low-density a-InGaZnO4 model with ρ = 4.75 g·cm⁻³, O atom (bonded to 3 In and 1 Zn; 3.71 Å from the defect) at an O vacancy holding one H (charge -1; as H on metal; the missing O was bonded to 1 In, 1 Ga and 1 Zn; nearest metals In at 2.0 Å, Zn at 2.0 Å, Ga at 2.0 Å, Ga at 3.0 Å and Zn at 3.7 Å) by r²SCAN (remark: not checked against measurements; a learned potential made the glass; it may ionize in a larger cell; metals trap two of the electrons, and in HSE06 such forms are almost never as stable as charge +1; without the cell's charged background, about 0.2 eV higher per unit of positive charge; with the core hole its sign may differ) => initial-state oxygen 1s core-electron binding energy minus its mean value in the film without defects -0.39 eV, initial-state O 1s core-level shift (CLS) from the same atom's binding energy in the pristine structure -0.38 eV
amorphous SiO2 surface with an OH density of 4.1 nm⁻², bis(ethylcyclopentadienyl)ruthenium adsorbed on a full inhibitor layer of trimethoxy(phenyl)silane (bound by SiPh(OMe)3 + H* → SiC8H11O2* + CH4O; 2.1 per nm²), less one molecule per cell,, 10 Pa gas pressure, 1.45 nm² cell by transition-state theory on ωB97M-V//r2SCAN+rVV10 (remark: not checked against measurements; one patch of a glass that a learned potential made; the reference layer relaxed to a lower form; the slab has a lower form; with estimated vibrations) => log10(equilibrium coverage) of the molecularly adsorbed species at 250 °C, as a fraction of sites and with reactions neglected -4.6